PBEsol ΔSCF on r2SCAN+rVV10 geometries run on clean W(110), Cl atom (in Cl3Mo; bonded to Mo, and to 3 W of the surface) of the adsorbed product of the step MoCl4* → MoCl3* + Cl* (earlier: MoCl5 dissociates at its bond to Cl), θ = 0.88 nm⁻² (remark: its lab check passed, but had no case like this; the product may have lower forms) finished: Cl 2p3/2 binding energy (referenced to the Fermi level, calibrated to one measured line) = 199.92 eV
RPBE ΔSCF on r2SCAN+rVV10 geometries run on clean TiN(100) surface, Cl atom (in C3H7Cl2Si; bonded to Si, and to Ti of the surface; one of 2 alike) of reacted Si(nPr)Cl3 (split into C3H7Cl2Si (on Ti) and Cl (on Ti)), θ = 0.86 nm⁻² (remark: its lab check passed, but had no case like this; other products may be lower) finished: Cl 2p3/2 binding energy (referenced to the Fermi level, calibrated to one measured line) = 199.76 eV
r2SCAN ΔSCF on r2SCAN+rVV10 geometries run on bare (010) surface of NiSi (space group Pnma, b < a and b < c), Cl atom (bonded to Sn, and to Ni of the surface) of intact adsorbed SnCl4, θ = 0.89 nm⁻² (remark: its lab check passed, but had no case like this; the thin slab distorts; the surface is metastable, as it has a lower form; partly dissociated, with a bond stretched by over 18%; at best metastable, as a reacted form is lower) finished: Cl 2p3/2 binding energy (referenced to the Fermi level, calibrated to one measured line) = 198.58 eV
RPBE ΔSCF on r2SCAN+rVV10 geometries run on clean RuAl(110) surface, Cl atom (bonded to Mo, and to Ru of the surface) of intact adsorbed MoOCl4, θ = 1.00 nm⁻² (remark: its lab check passed, but had no case like this; at best metastable, as a reacted form is lower) finished: Cl 2p3/2 binding energy (referenced to the Fermi level, calibrated to one measured line) = 198.38 eV
PBEsol ΔSCF on r2SCAN+rVV10 geometries run on bare amorphous InGaZnO4, Cl atom (bonded to Ta, and to Ga of the surface) of intact adsorbed TaCl5, coverage 0.86 per nm² (remark: its lab check passed, but had no case like this; one small patch, and a learned potential made the glass; partly dissociated, with a bond stretched by over 18%; a bond of the surface opens) finished: Cl 2p3/2 binding energy (referenced to the vacuum level of the adsorbate-free surface, calibrated to one measured line) = 205.37 eV
r2SCAN ΔSCF on r2SCAN+rVV10 geometries run on Si(100)-(2×1), with one OH and one H on each dimer, and every OH on the same side of the row, Cl atom (bonded to Mo; one of 2 alike) of intact adsorbed MoO2Cl2, coverage 0.85 per nm² (remark: its lab check passed, but had no case like this; at best metastable, as a reacted form is lower; less sure, as electrons probably drifted into a level that the hole pulls down) finished: Cl 2p3/2 binding energy (referenced to the vacuum level of the adsorbate-free surface, calibrated to one measured line) = 203.72 eV
RPBE ΔSCF on r2SCAN+rVV10 geometries run on 0.5 ML O(3-fold hollow)/Mo(110)-(2×1), Cl atom (bonded to 3 Mo of the surface; one of 2 alike) of reacted TiCl4 (split into Cl2Ti (on Mo and O) and 2 × Cl (on Mo)), θ = 0.89 nm⁻² (remark: its lab check passed, but had no case like this; other products may be lower) finished: Cl 2p3/2 binding energy (referenced to the Fermi level, calibrated to one measured line) = 198.95 eV
HSE06 ΔSCF on r2SCAN+rVV10 geometries run on amorphous Si2N2O with 1.7 NH2, 3.4 OH and 3.4 NH per nm², Cl atom (no bond to the surface; accepting 2 H bonds from N, accepting an H bond from O) of reacted HCl (split into Cl (with no bond to the surface) and H (on N)), θ = 0.85 nm⁻² (remark: its lab check passed, but had no case like this; one small patch, and a learned potential made the glass; the surface is metastable, as it has a lower form; other products may be lower) finished: Cl 2p3/2 binding energy (referenced to the vacuum level of the adsorbate-free surface, calibrated to one measured line) = 201.91 eV